{"formula": "V2O3", "sg": "C2/c", "case": "(11-1) surface", "xc": "r²SCAN+U", "E_ads(H2O) on a metal or metalloid ion [eV]": -1.20, "E_ads(NH3) on a metal or metalloid ion [eV]": -1.32, "cation-site adsorption energy of H2O relative to that of NH3 [eV]": 0.12}
{"formula": "MnTi2O6(1 3 1) surface", "sg": "No. 70", "case": "on: cation, u: Mn 0", "xc": "r²SCAN+U with 0 eV on Mn", "E_ads(H2O) on a metal or metalloid ion [eV]": -1.06, "E_ads(NH3) on a metal or metalloid ion [eV]": -1.47, "cation-site adsorption energy of H2O relative to that of NH3 [eV]": 0.42}
{"formula": "VP2O7(0 0 1) surface", "sg": "No. 2", "case": "on: cation", "xc": "DFT-r2SCAN", "E_ads(H2O) on a metal or metalloid ion [eV]": -1.53, "E_ads(NH3) on a metal or metalloid ion [eV]": -1.80, "cation-site adsorption energy of H2O relative to that of NH3 [eV]": 0.27}
{"formula": "Ca9Cd2CoZr12O36(0001) surface", "sg": "No. 1", "case": "on: cation", "xc": "DFT-r2SCAN", "E_ads(H2O) on a metal or metalloid ion [eV]": -1.02, "E_ads(NH3) on a metal or metalloid ion [eV]": -1.04, "cation-site adsorption energy of H2O relative to that of NH3 [eV]": 0.02}